compound, space group, case, method, remark, result
wurtzite GaN, #186, "iron at the gallium position paired with a gallium-site vacancy, charge -2, spin 3, about C1 symmetry, nucleus: Ga with 4 N at 1.92 to 1.96 Å, 5.54 Å from the atom with the most spin", HSE06, -, ⁶⁹Ga nuclear quadrupole coupling eQV_zz/h 14.1 MHz; quadrupolar asymmetry parameter ηQ 0.26; Voronoi atomic spin population ρ -0.005 electrons; spin-up minus spin-down s occupation in the atom's PAW sphere -0.006 electrons; p-projected spin magnetization within the atom's PAW sphere -0.011 electrons; d-orbital spin population in the atom's PAW sphere 0.009 electrons
β-Ga2O3, C2/m, "Si on Ga's site next to interstitial O, charge 0, spin 1/2, on the Ga site with 4 O at a mean 1.84 Å, about C1 symmetry, nucleus: Ga with 6 O at 1.93 to 2.12 Å, 2.6 Å from the atom with the most spin", PBEsol on HSE06 geometries, this charge is never the stable one, ⁶⁹Ga nuclear quadrupole coupling eQV_zz/h -14.5 MHz; Voronoi atomic spin population ρ -0.002 electrons
InGaZnO4, #10, "gallium-site vacancy, Ga and Zn ordered in rows, charge -2, spin 1/2, about Cs symmetry, nucleus: Ga with 5 O at 1.82 to 2.18 Å, 3.92 Å from the atom with the most spin, mean of 2 alike", r2SCAN on HSE06 geometries, "this charge is never the stable one; a lower, rearranged state exists; the state is in doubt", ⁶⁹Ga nuclear quadrupole coupling eQV_zz/h -15.0 MHz; Voronoi atomic spin population ρ 0.000 electrons